Simulation summary

formula & case & method & remark & result \\
\hline
Ni substituting for Ru at the Σ3 (112)[1-10] symmetric tilt grain boundary in CsCl-type RuAl & 4.59 solute atoms per nm² & r2SCAN meta-GGA & the solute's site lies off the boundary plane; the solute changed the boundary's structure & closest Ni-Al approach 2.54 angstrom; closest Ni-Ru approach 2.57 angstrom; Ni solute Bader net charge -0.75 e; expansion normal to the boundary relative to the clean boundary -0.08 angstrom \\
Ni substituting for Al at the Σ5 (210)[001] symmetric tilt grain boundary in L12 Al3Sc & 2.68 solute atoms per nm² & r2SCAN meta-GGA & - & closest Ni-Al approach 2.37 angstrom; expansion normal to the boundary relative to the clean boundary -0.30 angstrom \\
Ni substituting for Al at the Σ7 (321)[-111] symmetric tilt grain boundary in CsCl-type NiAl & 1.09 solute atoms per nm² & r2SCAN meta-GGA & - & closest Ni-Al approach 2.43 angstrom; nearest-neighbour Ni–Ni spacing (minimum) 2.44 angstrom; Ni solute Bader net charge -0.58 e; expansion normal to the boundary relative to the clean boundary -0.04 angstrom \\